compound; symmetry; case; method; remark; result
Cd2SeTe; R3m; -; r2SCAN+rVV10; doubtful: it includes the strain energy of another functional's geometry; ΔE (vs. P-3m1 phase) -91.36 meV per atom
InAlGa2N3P; Pm; under biaxial strain of -1% in the (001) plane; DFT-r2SCAN; -; "maximum first-shell In–neighbour separation r_max 2.390 Å; ε_⊥ (normal to the (001) plane) 0.756 %"
zinc tin antimonide; I-42d; at 4 GPa; SCAN; -; V/N 29.0 Å3/atom
sodium ferrite; R-3m; alternating spin-up and spin-down (11-20) planes; rev-vdW-DF2; -; net spin moment 0.00 μB/atom
W2MoVS8; Pmm2; under biaxial strain of -2% in the (010) plane; PBE+D3(BJ); -; "unit-cell edge length a 3.088 Å; unit-cell edge length b 11.98 Å; c 5.354 Å; ρ 6.461 g/cm3; avg. NN distance r_NN 2.368 Å; minimum first-shell distance around V 2.332 Å"
Sn3SiO8; P2/m; at 10 GPa; GLLB-SC; -; hole conductivity effective mass (directional harmonic mean) 1.926 m_0
molybdenum; Fm-3m; -; SCAN; -; "electronic density of states near the Fermi level (within about 0.2 eV) 1.167 states/eV per atom; ⟨v_F⟩ 5.673 10⁵ m/s"
W2Co3Ag; R-3m; -; revTPSS; -; "electronic density of states near the Fermi level (within about 0.2 eV) 1.213 states/eV per atom; spin polarization near the Fermi level -20.58 %; highest spin magnetic moment among all atomic sites 1.601 μB"
BaSnHf2O6; P4/mmm; at 5 GPa; revPBE; doubtful; hole conductivity effective mass (directional harmonic mean) 1.446 m_0
Ca4AsNbS8; C2/m; -; DFT-PBE; -; V/N 23.6 Å3/atom
Li6NCl3; I4/m; on the lattice of Li6NBr3; DFT-r2SCAN; -; computed VBM–CBM gap 2.65 eV
Ca2HfZrO6; Fm-3m; at the lattice parameters of Sr2HfZrO6; DFT-r2SCAN; -; "avg. NN distance r_NN 2.233 Å; average distance from the Ca site to its 12 nearest neighbors 2.922 Å"
MgZnSi2O6; Cm; -; rigid-ion Morse (force field); -; V/N 10.0 Å3/atom
Mg6MnO8; Fm-3m; -; MACE-MPA-0 (machine-learned potential); -; V/N 10.3 Å3/atom
CsVMo2O8; P-3m1; [11-20], [0001] shear strain component = +3%; DFT-PBEsol; -; "avg. NN distance r_NN 1.890 Å; minimum first-shell distance around V 1.940 Å; maximum first-shell V–neighbour separation r_max 1.954 Å"
NaSn2As2; R-3m; at 3 GPa; DFT-PBEsol; -; volumetric strain -6.657 %